Simulation summary

1. amorphous In-Zn oxide (In:Zn = 5:1), O atom (bonded to 3 In; 3.28 Å from the defect) at an O vacancy (charge +2; the missing O was bonded to 3 In; nearest metals In at 2.1 Å, In at 2.1 Å, In at 2.7 Å, Zn at 3.0 Å and In at 3.8 Å): LAK on r²SCAN geometries (remark: such values missed their lab check; a learned potential made the glass) ¹⁷O quadrupolar coupling constant C_Q -3.84 MHz
2. amorphous In-Ga-Zn oxide (In:Ga:Zn = 2:1:2), O atom (bonded to 3 In and 1 Zn at 2.09 to 2.34 Å), defect-free, quenched sample 5: DFT (r2SCAN) (remark: such values missed their lab check; a learned potential made the glass) ¹⁷O quadrupolar coupling constant C_Q 2.59 MHz, η (EFG) 0.79
3. amorphous In-Ga-Zn-O (In:Ga:Zn = 2:3:1), Ga atom (bonded to 5 O; 3.76 Å from the defect) at an O vacancy holding one H (charge -1; as H on metal; the missing O was bonded to 1 In, 2 Ga and 1 Zn; nearest metals Zn at 1.6 Å, Ga at 2.0 Å, Ga at 2.1 Å, In at 2.5 Å and Ga at 2.9 Å): DFT (r2SCAN) (remark: such values missed their lab check; a learned potential made the glass; it may ionize in a larger cell; metals trap two of the electrons, and in HSE06 such forms are almost never as stable as charge +1) ⁷¹Ga quadrupole coupling constant (C_Q) -23.0 MHz, η (EFG) 0.72
4. gallium mononitride, defect pair of a Ca dopant on a Ga site and a Cd dopant on a Ga site, M_tot = 0 μ_B at q = 0, M_tot = 1 μ_B at q = -1: HSE06 + one-dimensional multiphonon theory (remark: the spin is unsure; may be a broken-symmetry spin state; from an extrapolated curve; near or past the s-wave limit, so it only shows fast capture; such values missed their lab check badly, and real capture can be far faster) direct multiphonon-emission cross section for valence-band hole capture at room temperature, q = -1 4e-13 cm², direct multiphonon-emission cross section for valence-band hole capture at 150 K, q = -1 9.2e-13 cm², direct multiphonon-emission cross section for valence-band hole capture at 450 K, q = -1 2.4e-13 cm², hole capture coefficient Cp at room temperature by direct multiphonon capture, initial charge state -1 4e-06 cm³/s, Ea of the hole-capture cross-section σp(T) around 300 K (initial charge state q = -1) -0.03 eV